Computed values

formula	space group	case	theory	remark	net spin moment [μB per atom]
MnRuCoGa	F-43m	-	HISS	-	1.32
CeCoSb2	P4/nmm	(100) surface, 4.3 Å film	PBEsol	-	0.00
Ti6IrCo	I4/mmm	-	PBEsol	-	0.08
ScIn2CrO6	R3	-	WC	-	0.30
MnFeCo20Ni2	Amm2, no. 38	-	BEEF-vdW	doubtful: the result may owe much to the strain of another method's geometry	1.54
rubidium iron molybdate	P-3, no. 147	-	HSEsol	not the ground state	0.42
Rb2NiCl5	I4mm	(100) surface, 17.6 Å film	HISS	-	0.12
FeCuO	P4/nmm	sheet, 2 layers	LDA	not the ground state	1.01
Fe5Co	P-3m1, no. 164	-	HSE12s	-	2.74
VMnAl2	-	slab model of the (110) surface, ca. 12 Å thick, outermost aluminum exchanged for indium	PBEsol	doubtful	0.15
FeCo4Ni7	P-1, no. 2	(001) face, 6.0 Å slab	BEEF-vdW	-	1.20
Sr2CuP2O8	C2/m, no. 12	(001) face, 12.6 Å slab	HSE06	not the ground state	0.08
TiFePt2	I4/mmm	(100) surface, 5.8 Å film	r²SCAN	doubtful	0.51
MnNi2Cu	I4/mmm, no. 139	(100) face, 7.2 Å slab	HSEsol	-	1.34
TbCuSb2	P4/nmm, no. 129	(100) face, 4.3 Å slab	PBEsol+SOC	-	1.41
La3Mn2N5	Immm, no. 71	(100) face, 3.6 Å slab	HSE06	not the ground state	0.80